DFT results

According to PET-OMat-S (machine-learned potential), the (11-20) surface of InGaP2 in P3m1 (4.0 Å film) has a specific surface energy of 0.4 J/m2. According to PET-OMAD-S (machine-learned potential), tetragonal Zr₂CN in P4/mmm has a K_0 of 231 GPa. According to PBE, the tetragonal SnGeO₄(001) surface in I4₁/a (5.4 Å thick layer) has an EA of 6.2 eV. At the WC level, the Pt2Mo-type Ni₂V(001) surface (11.3 Å thick layer) shows a DOS near E_F (about ±0.2 eV) of 1.208 states/eV per atom. According to PBEsol, a fluorine-on-oxygen substitution (F_O) in rhombohedral divanadium trioxide (site fraction 1/24) has a unit-cell edge length a of 4.792 angstrom, a unit-cell edge length c of 14.26 angstrom, a mean dopant-site bond length (CN = 4) of 2.108 angstrom and a change in average atomic volume of 0.828 %. At the WC level, the orthorhombic NiFe₃P₂(100) surface in Pmn2₁ (5.3 Å thick layer) (remark: doubtful: it includes the strain energy of another functional's geometry) shows a specific surface energy of 2.5 J/m2. According to LDA, trigonal TaSiC₂ in P3m1 has a DOS near E_F (about ±0.4 eV) of 0.268 states/eV per atom. According to revPBE+D3(BJ), the orthorhombic Al₂GaPAs₂(010) surface in Imm2 (6.0 Å thick layer) has a specific surface energy of 1.2 J/m2. At the PBEsol level, the monoclinic MoWSi₄(110) surface in C2/m (8.9 Å thick layer) shows a mean NN distance of 2.541 angstrom, a slab thickness between the outermost nuclei of 7.638 angstrom and a minimum nearest-neighbour distance of 2.512 angstrom. At the r2SCAN level, a neutral As-on-Al antisite (next to 4 As) in Al3PAs2 in I-4m2 (30-atom cell) shows an average outward breathing displacement of the defect's nearest neighbours of 0.144 angstrom and a displacement d_max of the most displaced host atom of 0.144 angstrom. According to GFN1-xTB (tight binding), cubic Si₅Ge₃ in P4̄3m has a G_VRH of 40.80 GPa, a VRH Young's modulus of 104.4 GPa, a mixing energy relative to Si and Ge in the Fd3̄m structure of -67.08 meV atom⁻¹, a Hill-averaged Poisson ratio of 0.280, an empirical-model Hv of 6.161 GPa and a polycrystalline longitudinal sound velocity of 6.401 km s⁻¹. According to LDA (VWN), tetragonal Al₄CuRu in P4/mmm has a DOS near E_F (about ±0.4 eV) of 0.480 states/eV per atom. According to PBE+D3(BJ), a sheet of BiSbI6 in P312 (1 layer) has a mean NN distance of 3.044 angstrom, a thickness excluding van der Waals radii of 3.610 angstrom and a unit-cell edge length a of 7.474 angstrom. At the PBEsol level, monoclinic Zn₅S₃Se₂ in C2 shows a calculated energy gap of 1.7 eV. According to PBE+D4, a neutral Te vacancy (site 4 of 6) in Te11Se in P1 (36-atom cell) has a calculated energy of the lowest unoccupied state relative to the highest occupied state of 0.000 eV. At the PBE+D3(BJ) level, a two-dimensional crystal of monoclinic PtSnS₂Se₂ in Pm (2-layer) (remark: doubtful) shows an EA of 4.4 eV. At the rev-vdW-DF2 level, a two-dimensional crystal of orthorhombic stannous selenide in Pnma (1-layer-thick film) (remark: doubtful) shows a cleaving energy of 0.5 J/m2. At the r2SCAN level, hexagonal zirconium(III) nitride (ZrN) in P6₃/mmc shows a DOS near E_F (about ±0.2 eV) of 0.251 states/eV per atom and an avg. Fermi velocity v_F of 4.766 10⁵ m/s. According to PBE, Ge substituting for Ga (site 5 of 5) in InGa5P2As4 in P3m1 (1 in 15) (remark: doubtful: it includes the strain energy of another functional's geometry) has an energy of substitution of 1.2 eV. At the PBEsol+D3(BJ) level, a (110)-oriented surface of orthorhombic tridymite (silicon(IV) oxide) in C222₁ (13.1 Å thick layer) (remark: doubtful: it includes the strain energy of another functional's geometry) shows a specific surface energy of 1.8 J/m2. When SiO2 (phase not stated) is measured, the mean surface energy is 0.3 J/m². At the PBE+D3(BJ) level, monoclinic BiSb₅Se₃Te₆ in Cm shows a unit-cell edge length a of 19.76 angstrom, a unit-cell parameter b of 4.206 angstrom, a unit-cell edge length c of 13.80 angstrom, a mass per unit volume of 6.708 g cm⁻³, a mean NN distance of 2.988 angstrom and a conventional unit cell angle β of 128.2 °. At the PBE level, a neutral copper-site vacancy (V_Cu) in rhombohedral Sn₂CuAgNi₄ in R3̄m (32-atom supercell, referenced to the pure elements) (remark: doubtful: it includes the strain energy of another functional's geometry) shows an E_form of 1.0 eV. At the PBE+D3(BJ) level, a neutral molybdenum interstitial (Moᵢ) in trigonal Mo₂SSe₃ in P3m1 (24 atoms per supercell) shows a displacement d_max of the most displaced host atom of 1.027 angstrom. According to r2SCAN, triclinic Ga₂In₃AlSb₆ in P1 has an average distance from Al to its 4 nearest neighbors of 2.694 angstrom.